Relaxed structures from a DFT study of these cases:
- C on N's site with added H near the interface of Al2O3 on GaN(0001)
- C on N's site near the interface of Al2O3 on GaN(0001)

They can include metastable forms and reference structures, such as a clean host or a free molecule. Learned potentials proposed many of the starting structures, and made any amorphous part.

A periodic cell (Al52CGa75H4N74O79, charge +2, net moment 1 μB), relaxed in HSE06:
285
Lattice="11.4785 0 0 -0.4415 11.47 0 -0.3313 -0.3754 23.6772" pbc="T T T"
N 2.533 4.005 0.042
N 0.8 10.094 0.048
N 8.756 2.471 0.124
N 7.878 5.509 0.057
N 6.551 0.181 0.237
N 0.344 1.699 0.201
N 10.964 4.792 0.174
N 4.761 6.276 0.2
N 6.975 8.564 0.16
N 3.919 9.37 0.21
N 1.696 7.069 0.261
N 10.056 7.843 0.284
N 9.17 10.91 0.263
Ga 5.172 1.489 0.673
Ga 2.167 2.206 0.696
Ga 7.367 3.752 0.688
Ga 4.313 4.474 0.746
Ga 8.311 0.74 0.849
Ga 10.486 3.012 0.799
Ga 1.252 5.249 0.806
Ga 9.585 6.025 0.826
Ga 6.57 6.763 0.788
Ga 3.489 7.581 0.838
Ga 0.351 8.362 0.839
Ga 5.684 9.839 0.835
Ga 2.554 10.634 0.75
Ga 10.975 11.348 0.799
Ga 8.7 9.103 0.876
N 5.198 1.461 2.659
N 2.123 2.223 2.669
N 10.513 2.995 2.741
N 7.407 3.752 2.681
N 4.314 4.505 2.71
N 1.244 5.281 2.746
N 6.544 6.803 2.745
N 2.551 10.636 2.714
N 10.964 11.392 2.743
N 8.3 0.71 2.776
N 9.625 6.039 2.768
N 3.447 7.575 2.769
N 0.365 8.345 2.774
N 8.738 9.109 2.803
N 5.662 9.868 2.768
Ga 3.444 0.955 3.325
Ga 5.649 3.236 3.324
Ga 6.518 0.2 3.355
Ga 0.366 1.717 3.353
Ga 8.734 2.504 3.365
Ga 2.56 3.997 3.361
Ga 10.959 4.778 3.392
Ga 7.857 5.521 3.371
Ga 4.774 6.287 3.36
Ga 1.684 7.059 3.402
Ga 10.072 7.826 3.397
Ga 6.972 8.585 3.403
Ga 3.883 9.368 3.368
Ga 0.803 10.126 3.4
Ga 9.188 10.901 3.389
N 6.525 0.197 5.305
N 3.439 0.959 5.286
N 0.355 1.724 5.317
N 8.746 2.498 5.322
N 5.655 3.251 5.287
N 2.549 4.015 5.323
N 7.872 5.546 5.327
N 4.772 6.309 5.32
N 6.98 8.605 5.349
N 3.882 9.363 5.32
N 9.188 10.9 5.342
N 10.961 4.79 5.351
N 1.675 7.063 5.353
N 10.08 7.835 5.352
N 0.79 10.125 5.354
Ga 8.29 0.708 5.928
Ga 5.204 1.472 5.916
Ga 2.124 2.228 5.938
Ga 7.416 3.769 5.939
Ga 4.326 4.521 5.919
Ga 6.543 6.815 5.949
Ga 5.646 9.884 5.944
Ga 2.567 10.645 5.928
Ga 11.39 -0.054 5.959
Ga 10.511 3.009 5.951
Ga 1.241 5.291 6.011
Ga 9.632 6.059 5.985
Ga 3.439 7.578 5.959
Ga 0.361 8.333 5.998
Ga 8.755 9.108 5.963
N -0.094 -0.042 7.94
N 8.284 0.704 7.885
N 5.2 1.479 7.867
N 2.125 2.224 7.904
N 10.508 3.026 7.917
N 7.424 3.783 7.894
N 4.324 4.531 7.87
N 6.557 6.832 7.903
N 3.43 7.577 7.919
N 8.767 9.11 7.923
N 5.641 9.894 7.902
N 2.567 10.639 7.875
N 1.241 5.296 8
N 9.64 6.081 7.954
N 0.368 8.341 7.973
Ga 6.513 0.217 8.518
Ga 3.455 0.936 8.502
Ga 0.353 1.766 8.501
Ga 8.734 2.485 8.496
Ga 5.65 3.262 8.473
Ga 2.587 4.003 8.539
Ga 4.785 6.313 8.478
Ga 6.983 8.629 8.507
Ga 3.875 9.362 8.513
Ga 0.818 10.136 8.5
Ga 9.15 10.901 8.506
Ga 10.933 4.805 8.612
Ga 7.877 5.563 8.553
Ga 10.084 7.851 8.627
Ga 1.691 7.087 8.684
N 8.707 2.462 10.431
N 5.653 3.268 10.412
N 4.835 6.295 10.415
N 6.481 0.244 10.48
N 3.47 0.875 10.453
N 0.34 1.792 10.532
N 2.656 3.88 10.501
N 7.883 5.564 10.529
N 6.963 8.674 10.453
N 3.848 9.353 10.473
N 0.811 10.243 10.455
N 9.156 10.916 10.497
N 10.868 4.769 10.6
N 10.042 7.885 10.61
Ga -0.125 0.006 10.825
C 1.718 6.802 10.831
Ga 7.406 3.757 11.009
Ga 5.623 9.928 11.039
Ga 5.168 1.532 11.073
Ga 2.189 2.128 11.059
Ga 10.394 2.991 11.118
Ga 4.385 4.544 11.056
Ga 6.563 6.859 11.059
Ga 3.623 7.58 11.129
Ga 8.24 0.72 11.161
Ga 1.228 4.95 11.223
Ga 8.677 9.16 11.17
Ga 2.573 10.614 11.164
Ga 9.603 6.088 11.308
Ga 0.01 8.837 11.459
O 1.228 7.545 11.849
H 8.225 0.612 12.7
O 7.284 3.375 12.828
O 6.626 7.278 12.848
O 2.043 1.816 12.906
O 4.764 1.984 12.89
O 0.994 4.16 12.909
O 4.737 4.749 12.932
O 3.938 7.492 12.943
O 5.411 9.917 12.873
O 10.251 2.657 13.009
O 8.986 8.958 13.01
O -0.074 9.88 13.018
O 2.633 10.702 13.087
O 9.186 6.163 13.186
Al 0.482 2.358 13.608
Al 5.637 3.355 13.72
Al 8.145 7.582 13.723
Al 5.385 8.294 13.823
Al 8.641 2.877 13.887
Al 4.057 6.045 13.934
Al 4.23 10.696 13.942
Al 3.374 1.921 14.101
Al 1.136 10.902 14.218
O 0.148 0.689 14.305
Al 10.372 9.221 14.356
Al 1.208 4.684 14.521
O 8.537 1.329 14.811
O 5.319 0.55 14.939
O 2.536 5.781 14.864
O 6.972 8.556 14.861
O 4.131 3.331 14.984
Al 9.506 5.739 14.964
O 4.399 9.35 15.02
O 8.982 4.047 15.109
O 5.102 6.788 15.092
Al 10.102 0.592 15.233
O 1.215 2.987 15.171
O 6.676 2.993 15.172
O -0.218 5.331 15.206
O 9.664 7.696 15.169
O 2.867 0.608 15.255
O 9.336 10.349 15.317
O 0.569 9.614 15.361
Al 6.872 1.173 15.562
O 7.57 5.975 15.642
Al 7.847 9.654 15.958
Al 7.485 4.25 16.234
Al 6.49 7.287 16.163
Al 2.456 6.493 16.527
O 6.987 11.043 16.466
Al 4.337 0.812 16.55
O 10.571 1.619 16.595
Al 4.297 3.874 16.705
O 2.649 8.213 16.707
Al 4.111 9.142 16.703
Al 0.808 2.216 16.775
Al -0.167 5.329 16.994
O 9.652 5.919 17.045
Al 0.914 8.85 16.95
O 0.781 6.799 17.075
Al 9.518 7.686 17.149
O 7.886 8.32 17.121
O 6.037 1.451 17.169
O 5.9 4.48 17.313
O 3.708 2.343 17.369
O 3.175 5.154 17.437
O 5.324 8.006 17.384
O 0.357 3.751 17.546
O 10.672 8.951 17.512
O 3.97 10.73 17.482
O 8.553 3.809 17.704
Al 9.554 2.396 17.859
Al 7.05 0.355 18.013
O 1.468 1.337 18.134
O 8.557 1.075 18.489
O 1.538 9.749 18.482
Al 9.026 5.358 18.729
Al 3.404 2.32 19.134
Al 5.897 4.627 19.147
O 9.653 7.261 19.097
Al 5.079 7.66 19.105
Al 1.54 -0.086 19.19
Al 10.257 9.317 19.216
O 10.531 2.24 19.341
O 10.763 5.031 19.283
O 5.897 10.825 19.262
Al 0.328 3.491 19.413
Al 2.943 5.307 19.422
O 4.662 5.983 19.398
O 3.747 8.79 19.429
O 8.669 10.152 19.401
Al 4.089 10.622 19.394
O -0.632 11.029 19.357
O 2.181 3.631 19.5
O 1.686 6.617 19.532
Al 9.846 0.51 19.631
O 3.397 0.56 19.594
O 4.885 3.259 19.693
O 7.521 5.178 19.688
Al 1.951 8.42 19.707
Al -0.203 6.69 19.86
Al 7.097 9.719 19.894
O 6.498 8.122 19.957
O 0.123 8.488 20.134
O 1.603 -0.31 21.137
O 6.762 2.101 21.346
O 0.486 3.639 21.3
O 3.078 5.139 21.327
O 3.988 10.602 21.335
O 9.313 0.67 21.36
O 3.426 2.264 21.499
O 2.053 8.636 21.51
Al 5.282 2.957 21.6
O 8.975 3.876 21.582
O 5.818 4.782 21.574
O 10.742 6.277 21.552
Al 3.172 0.432 21.69
Al 7.599 5.137 21.689
O 8.008 6.92 21.727
O 4.836 7.636 21.748
O 10.017 9.269 21.724
O 7.232 9.781 21.657
Al 2.236 3.636 21.81
Al 0.491 9.589 21.793
Al 8.36 2.154 21.924
Al 6.634 8.082 21.906
Al 10.597 4.516 22.006
Al 4.495 5.896 22.028
Al 3.675 8.994 22.042
Al 9.616 7.527 22.136
Al 8.768 10.506 22.118
H 6.259 -0.234 22.896
H -0.019 1.307 22.859
H 1.377 6.727 22.92
N 3.102 0.518 23.653
N 5.271 2.872 23.653

A periodic cell (Al52CGa75H4N74O79, charge +2, net moment 1 μB), relaxed in HSE06:
285
Lattice="11.4785 0 0 -0.4415 11.47 0 -0.3313 -0.3754 23.6772" pbc="T T T"
N 7.868 5.508 0.046
N 8.745 2.47 0.114
N 2.53 4.012 0.058
N 0.803 10.094 0.054
N 6.543 0.182 0.231
N 0.338 1.702 0.191
N 10.957 4.796 0.159
N 4.758 6.276 0.187
N 6.971 8.565 0.156
N 3.913 9.365 0.204
N 1.687 7.071 0.267
N 10.05 7.848 0.294
N 9.166 10.914 0.265
Ga 5.166 1.493 0.665
Ga 2.162 2.206 0.683
Ga 7.357 3.753 0.673
Ga 4.313 4.474 0.734
Ga 2.554 10.636 0.738
Ga 8.302 0.742 0.838
Ga 10.475 3.016 0.777
Ga 1.238 5.25 0.8
Ga 9.573 6.024 0.805
Ga 6.565 6.764 0.774
Ga 3.484 7.578 0.825
Ga 0.344 8.366 0.839
Ga 5.678 9.84 0.821
Ga 10.971 11.353 0.789
Ga 8.69 9.11 0.869
N 5.181 1.465 2.657
N 2.102 2.223 2.66
N 10.488 2.994 2.725
N 7.387 3.755 2.675
N 4.3 4.507 2.701
N 6.526 6.809 2.735
N 2.535 10.644 2.704
N 10.941 11.4 2.735
N 8.278 0.715 2.768
N 1.22 5.284 2.752
N 9.596 6.04 2.754
N 3.427 7.577 2.77
N 0.344 8.349 2.784
N 8.71 9.117 2.797
N 5.646 9.875 2.757
Ga 6.499 0.205 3.349
Ga 3.426 0.962 3.316
Ga 0.343 1.724 3.34
Ga 5.632 3.238 3.319
Ga 2.547 3.992 3.336
Ga 4.762 6.284 3.338
Ga 3.868 9.382 3.342
Ga 8.709 2.506 3.357
Ga 10.922 4.775 3.363
Ga 7.828 5.522 3.363
Ga 1.662 7.063 3.388
Ga 10.034 7.827 3.37
Ga 6.946 8.589 3.397
Ga 0.786 10.144 3.375
Ga 9.164 10.908 3.38
N 6.493 0.205 5.302
N 3.41 0.968 5.28
N 0.322 1.736 5.306
N 8.706 2.5 5.318
N 5.622 3.258 5.286
N 2.529 4.006 5.302
N 10.903 4.784 5.325
N 7.828 5.55 5.324
N 4.751 6.306 5.301
N 10.019 7.837 5.328
N 6.937 8.61 5.349
N 3.858 9.386 5.297
N 0.76 10.153 5.329
N 9.15 10.907 5.335
N 1.64 7.069 5.383
Ga 11.348 -0.037 5.947
Ga 8.253 0.713 5.937
Ga 5.174 1.48 5.919
Ga 2.089 2.226 5.937
Ga 10.466 3.001 5.947
Ga 7.378 3.772 5.945
Ga 4.298 4.526 5.92
Ga 1.187 5.239 5.916
Ga 3.457 7.602 5.879
Ga 0.28 8.382 5.905
Ga 2.54 10.659 5.919
Ga 9.582 6.06 5.971
Ga 6.508 6.822 5.96
Ga 8.705 9.12 5.962
Ga 5.617 9.901 5.951
N 11.341 -0.037 7.916
N 8.239 0.707 7.895
N 5.16 1.493 7.865
N 2.076 2.242 7.903
N 10.463 3.02 7.911
N 7.373 3.788 7.901
N 4.277 4.552 7.874
N 1.169 5.27 7.945
N 9.575 6.079 7.937
N 6.487 6.848 7.92
N 3.41 7.604 7.87
N 0.29 8.37 7.912
N 8.715 9.117 7.921
N 5.592 9.907 7.908
N 2.532 10.655 7.863
Ga 1.63 7.079 8.081
Ga 6.465 0.232 8.548
Ga 3.417 0.96 8.507
Ga 0.306 1.757 8.521
Ga 8.686 2.489 8.514
Ga 5.6 3.268 8.498
Ga 2.548 4.014 8.538
Ga 4.721 6.326 8.522
Ga 6.93 8.648 8.536
Ga 3.831 9.386 8.534
Ga 0.78 10.164 8.479
Ga 9.114 10.909 8.521
Ga 10.849 4.795 8.6
Ga 7.803 5.57 8.565
Ga 10.014 7.844 8.613
N 3.414 0.936 10.445
N 8.666 2.479 10.444
N 5.58 3.289 10.434
N 0.783 10.212 10.413
N 6.421 0.267 10.504
N 0.293 1.76 10.528
N 2.561 3.995 10.495
N 7.766 5.588 10.536
N 4.656 6.371 10.459
N 6.917 8.699 10.477
N 3.777 9.352 10.476
N 9.121 10.918 10.501
N 10.799 4.778 10.575
N 10.023 7.86 10.577
Ga -0.148 -0.052 10.888
Ga 7.345 3.761 11.037
Ga 2.128 2.196 11.066
Ga 10.37 2.974 11.139
Ga 4.329 4.58 11.093
Ga 6.439 6.903 11.087
Ga 5.562 9.95 11.1
Ga 2.528 10.663 11.131
Ga 8.197 0.724 11.176
Ga 5.103 1.552 11.158
Ga 1.129 5.066 11.204
Ga 8.678 9.154 11.168
Ga 9.504 6.092 11.286
Ga 3.436 7.646 11.286
Ga 0.19 8.624 11.319
C 1.362 7.024 11.724
H 8.23 0.619 12.715
O 7.272 3.334 12.84
O 2.019 1.908 12.878
O 1.01 4.237 12.918
O 4.779 4.748 12.937
O 6.518 7.335 12.871
O -0.107 9.731 12.886
O 5.261 10.008 12.906
O 4.696 1.949 12.969
O 10.278 2.724 13.033
O 1.022 7.009 13.038
O 3.917 7.505 13.035
O 8.922 8.929 12.998
O 2.523 10.658 13.014
O 9.081 6.156 13.157
Al 0.525 2.497 13.673
Al 8.05 7.583 13.716
Al 5.625 3.282 13.766
Al 8.649 2.878 13.907
Al 5.302 8.424 13.877
Al 1.084 5.538 14.039
Al 4.148 6.034 13.983
Al 1.017 10.751 14.015
Al 4.072 10.897 14.047
O 0.167 0.633 14.168
Al 3.125 2.115 14.29
Al 10.339 9.128 14.27
O 8.654 1.33 14.825
Al 9.438 5.747 14.937
O 2.598 5.812 14.873
O 6.947 8.597 14.889
O 5.584 0.497 14.991
O 4.204 3.417 15.016
O 4.306 9.434 15.044
O 3.207 0.513 15.144
O 8.995 4.049 15.125
O -0.264 5.309 15.053
O 9.647 7.655 15.144
Al 10.198 0.545 15.203
O 1.494 2.681 15.21
O 6.749 2.973 15.19
O 5.101 6.825 15.175
O 0.573 9.55 15.278
O 9.386 10.304 15.263
Al 7.037 1.166 15.619
O 7.579 5.979 15.651
Al 7.91 9.646 15.971
Al 6.511 7.31 16.194
Al 7.513 4.236 16.261
Al 4.547 0.814 16.521
Al 2.538 6.475 16.53
O 10.685 1.547 16.595
O 7.16 11.057 16.562
Al 4.355 3.889 16.732
Al 4.126 9.176 16.73
Al 0.899 2.199 16.806
Al -0.106 5.278 16.802
O 2.687 8.2 16.776
O 0.827 6.741 16.944
Al 0.95 8.832 16.89
O 9.726 5.869 17.03
O 7.935 8.294 17.122
O 6.175 1.476 17.221
Al 9.557 7.633 17.154
O 3.803 2.314 17.321
O 5.952 4.488 17.344
O 5.361 8.058 17.414
O 0.323 3.738 17.512
O 3.231 5.147 17.466
O 10.718 8.909 17.475
O 4.056 10.761 17.526
O 8.612 3.775 17.708
Al 9.66 2.384 17.843
Al 7.15 0.365 18.076
O 1.601 1.398 18.213
O 8.646 1.099 18.534
O 1.555 9.756 18.453
Al 9.08 5.307 18.726
Al 3.345 2.287 19.043
O 9.687 7.217 19.066
Al 5.096 7.675 19.12
Al 1.603 -0.093 19.206
Al 5.908 4.621 19.177
Al 10.321 9.339 19.16
O 10.621 2.222 19.343
O 5.97 10.834 19.309
O -0.577 11.046 19.303
Al 0.355 3.509 19.428
O 10.757 4.984 19.401
Al 2.965 5.306 19.415
O 4.682 5.999 19.421
O 8.734 10.139 19.417
Al 4.16 10.642 19.42
O 2.185 3.649 19.474
O 1.692 6.623 19.49
O 3.772 8.813 19.461
O 3.442 0.555 19.64
Al 9.916 0.524 19.651
O 4.843 3.263 19.677
O 7.554 5.157 19.688
Al 1.967 8.427 19.681
Al -0.191 6.678 19.858
Al 7.159 9.695 19.893
O 6.527 8.112 19.967
O 0.133 8.493 20.116
O 1.621 -0.322 21.138
O 6.76 2.102 21.332
O 0.516 3.625 21.325
O 3.076 5.144 21.326
O 9.348 0.674 21.37
O 4.022 10.606 21.367
O 3.43 2.271 21.541
O 5.825 4.775 21.547
O 2.059 8.626 21.499
Al 5.265 2.947 21.566
O 8.984 3.868 21.586
O 10.779 6.303 21.575
Al 3.192 0.437 21.684
Al 7.612 5.131 21.663
O 8.029 6.915 21.731
O 4.852 7.636 21.75
O 7.273 9.766 21.658
Al 2.25 3.637 21.826
O 10.052 9.272 21.753
Al 0.503 9.577 21.79
Al 8.36 2.152 21.911
Al 6.651 8.078 21.902
Al 10.612 4.524 21.973
Al 4.504 5.895 22.008
Al 3.683 8.989 22.028
Al 9.632 7.535 22.142
Al 8.796 10.505 22.118
H -0.024 1.312 22.849
H 6.244 -0.231 22.889
H 1.359 6.728 22.927
N 5.269 2.873 23.648
N 3.099 0.518 23.654

A periodic cell (Al52CGa75H4N74O79, charge +1), relaxed in HSE06:
285
Lattice="11.4785 0 0 -0.4415 11.47 0 -0.3313 -0.3754 23.6772" pbc="T T T"
N 7.859 5.504 0.047
N 0.795 10.088 0.048
N 8.737 2.465 0.116
N 2.525 4.008 0.06
N 10.95 4.792 0.143
N 6.534 0.175 0.234
N 0.332 1.693 0.191
N 4.749 6.271 0.184
N 6.96 8.562 0.156
N 3.902 9.361 0.197
N 1.679 7.063 0.267
N 10.038 7.843 0.304
N 9.155 10.908 0.27
Ga 5.156 1.486 0.668
Ga 2.155 2.2 0.687
Ga 7.35 3.745 0.676
Ga 4.307 4.468 0.741
Ga 2.544 10.629 0.74
Ga 8.293 0.736 0.845
Ga 10.471 3.011 0.773
Ga 1.228 5.241 0.802
Ga 9.568 6.013 0.807
Ga 6.556 6.757 0.775
Ga 3.475 7.572 0.826
Ga 0.338 8.358 0.84
Ga 5.664 9.832 0.827
Ga 10.964 11.342 0.793
Ga 8.679 9.102 0.877
N 5.173 1.44 2.659
N 2.099 2.198 2.662
N 10.485 2.968 2.722
N 7.382 3.727 2.676
N 4.295 4.483 2.707
N 6.519 6.784 2.735
N 2.53 10.618 2.706
N 10.939 11.372 2.736
N 8.272 0.691 2.772
N 1.216 5.255 2.751
N 9.595 6.011 2.757
N 3.422 7.553 2.767
N 0.34 8.322 2.781
N 8.705 9.092 2.802
N 5.636 9.85 2.761
Ga 3.42 0.934 3.329
Ga 0.34 1.696 3.347
Ga 5.627 3.21 3.328
Ga 6.493 0.18 3.36
Ga 8.708 2.48 3.367
Ga 2.541 3.964 3.35
Ga 10.922 4.742 3.375
Ga 7.823 5.493 3.363
Ga 4.754 6.261 3.35
Ga 1.659 7.034 3.393
Ga 10.033 7.799 3.377
Ga 6.939 8.563 3.402
Ga 3.86 9.352 3.358
Ga 0.782 10.113 3.385
Ga 9.161 10.883 3.386
N 6.493 0.164 5.309
N 3.406 0.921 5.29
N 0.323 1.685 5.306
N 8.711 2.457 5.326
N 5.62 3.213 5.292
N 2.525 3.958 5.316
N 10.91 4.73 5.333
N 7.822 5.502 5.318
N 4.742 6.267 5.311
N 10.021 7.79 5.333
N 6.934 8.569 5.347
N 3.852 9.337 5.311
N 0.761 10.099 5.334
N 9.153 10.867 5.333
N 1.638 7.021 5.37
Ga 5.169 1.434 5.935
Ga 4.295 4.481 5.933
Ga 1.191 5.204 5.945
Ga 3.436 7.552 5.915
Ga 0.292 8.323 5.927
Ga 2.535 10.611 5.942
Ga 11.354 -0.089 5.962
Ga 8.258 0.666 5.953
Ga 2.081 2.174 5.963
Ga 10.477 2.944 5.973
Ga 7.379 3.723 5.956
Ga 9.58 6.001 5.963
Ga 6.507 6.778 5.962
Ga 8.705 9.082 5.96
Ga 5.613 9.857 5.961
N 11.355 -0.111 7.912
N 8.254 0.643 7.904
N 5.156 1.432 7.879
N 2.066 2.162 7.926
N 10.481 2.932 7.934
N 7.377 3.722 7.908
N 4.28 4.492 7.881
N 9.572 5.989 7.917
N 6.498 6.792 7.912
N 3.397 7.54 7.902
N 0.286 8.299 7.923
N 8.712 9.073 7.91
N 5.593 9.855 7.91
N 2.527 10.591 7.882
N 1.176 5.205 7.961
Ga 1.623 7.011 8.228
Ga 3.414 0.892 8.543
Ga 8.696 2.422 8.531
Ga 5.601 3.207 8.511
Ga 4.737 6.268 8.535
Ga 6.933 8.595 8.533
Ga 0.774 10.105 8.521
Ga 6.477 0.18 8.559
Ga 0.305 1.645 8.607
Ga 2.553 3.93 8.553
Ga 10.853 4.713 8.611
Ga 7.803 5.506 8.574
Ga 9.978 7.762 8.553
Ga 3.836 9.33 8.56
Ga 9.149 10.857 8.563
N 5.59 3.223 10.442
N 6.443 0.227 10.509
N 3.41 0.84 10.483
N 8.679 2.406 10.46
N 2.587 3.869 10.499
N 7.785 5.515 10.541
N 4.731 6.3 10.455
N 9.989 7.742 10.513
N 6.943 8.644 10.467
N 3.83 9.297 10.49
N 0.793 10.031 10.453
N 9.168 10.854 10.511
N 0.296 1.585 10.604
N 10.807 4.67 10.574
Ga 0.299 8.246 10.913
Ga 7.358 3.691 11.034
Ga 2.114 2.091 11.109
Ga 10.4 2.862 11.15
Ga 4.338 4.527 11.089
Ga 1.159 4.981 11.148
Ga 6.476 6.85 11.108
Ga 8.716 9.096 11.116
Ga 5.585 9.903 11.082
Ga 8.232 0.641 11.183
Ga 5.1 1.495 11.172
Ga 2.532 10.544 11.169
Ga -0.549 11.202 11.232
Ga 9.523 5.993 11.288
Ga 3.449 7.55 11.261
C 1.591 6.877 11.379
H 8.271 0.572 12.727
O 0.861 7.161 12.712
O 1.971 1.928 12.95
O 7.279 3.331 12.853
O 1.026 4.328 12.933
O 4.804 4.778 12.929
O 6.618 7.377 12.872
O 9.051 8.971 12.95
O 5.335 10.056 12.898
O -0.209 10.391 12.938
O 4.677 1.986 12.974
O 4.029 7.559 13.004
O 2.564 10.706 13.044
O 10.288 2.773 13.06
O 9.099 6.171 13.153
Al 8.158 7.661 13.707
Al 0.532 2.67 13.758
Al 5.624 3.32 13.761
Al 5.374 8.461 13.842
Al 8.665 2.923 13.913
Al 1.029 5.801 13.858
Al 4.164 6.088 13.948
Al 4.116 10.905 14.005
Al 1.093 11.066 14.126
Al 10.396 9.355 14.2
Al 3.107 2.205 14.323
O 0.219 0.902 14.485
O 2.553 5.979 14.747
O 8.619 1.391 14.849
Al 9.446 5.788 14.922
O 6.988 8.643 14.873
O 5.514 0.568 15.006
O 4.206 3.487 15.011
O -0.245 5.433 14.971
O 4.38 9.473 15.031
O 9.004 4.092 15.14
O 9.645 7.752 15.106
O 3.094 0.569 15.161
O 6.724 3.032 15.211
O 5.116 6.829 15.186
O 0.582 9.633 15.2
Al 10.169 0.661 15.296
O 1.546 2.882 15.274
O 9.383 10.409 15.272
Al 6.996 1.224 15.626
O 7.607 6.024 15.695
Al 7.922 9.706 15.962
Al 6.526 7.357 16.178
Al 7.505 4.287 16.269
Al 2.556 6.553 16.433
Al 4.503 0.858 16.533
O 7.136 11.103 16.559
O 10.611 1.656 16.698
Al 4.343 3.951 16.722
Al -0.055 5.344 16.716
O 2.699 8.277 16.722
Al 4.15 9.223 16.706
Al 0.86 2.276 16.797
Al 0.952 8.881 16.824
O 0.851 6.824 16.882
O 9.781 5.922 17.012
Al 9.571 7.687 17.066
O 7.95 8.356 17.117
O 6.146 1.509 17.234
O 3.791 2.37 17.316
O 5.937 4.528 17.355
O 3.213 5.225 17.408
O 5.373 8.103 17.406
O 10.726 8.956 17.436
O 0.313 3.833 17.525
O 4.038 10.799 17.517
O 8.584 3.857 17.729
Al 9.596 2.46 17.923
Al 7.125 0.396 18.082
O 1.576 1.451 18.201
O 1.545 9.796 18.427
O 8.596 1.152 18.59
Al 9.078 5.39 18.717
Al 3.331 2.326 19.036
O 9.685 7.268 19.049
Al 5.085 7.699 19.102
Al 10.305 9.361 19.121
Al 1.581 -0.054 19.182
Al 5.901 4.649 19.181
O 5.949 10.845 19.304
O -0.597 11.077 19.276
O 10.597 2.271 19.387
Al 0.341 3.561 19.421
O 2.181 3.698 19.448
Al 2.938 5.355 19.384
O 4.66 6.024 19.408
O 3.755 8.832 19.442
O 8.721 10.166 19.412
Al 4.136 10.663 19.409
O 10.711 5.014 19.464
O 1.659 6.658 19.47
O 3.421 0.585 19.624
Al 9.903 0.552 19.657
O 4.842 3.279 19.68
O 7.544 5.205 19.695
Al 1.944 8.465 19.654
Al -0.21 6.716 19.863
Al 7.147 9.71 19.885
O 6.512 8.127 19.964
O 0.116 8.539 20.103
O 1.599 -0.301 21.127
O 6.753 2.112 21.334
O 0.523 3.656 21.32
O 3.057 5.173 21.318
O 9.343 0.682 21.381
O 3.998 10.621 21.354
O 3.415 2.288 21.534
O 5.813 4.79 21.543
O 2.045 8.644 21.48
Al 5.258 2.957 21.56
O 8.97 3.88 21.591
O 10.782 6.343 21.59
Al 3.17 0.453 21.677
Al 7.603 5.145 21.658
O 8.02 6.93 21.736
O 4.839 7.649 21.747
O 7.259 9.778 21.654
Al 2.247 3.662 21.831
O 10.039 9.283 21.764
Al 0.487 9.591 21.778
Al 8.353 2.162 21.915
Al 10.604 4.547 21.947
Al 6.638 8.089 21.899
Al 4.49 5.908 22.005
Al 3.665 9 22.02
Al 8.783 10.513 22.122
Al 9.62 7.552 22.157
H -0.027 1.3 22.85
H 6.238 -0.239 22.892
H 1.348 6.716 22.926
N 3.089 0.515 23.649
N 5.261 2.868 23.647
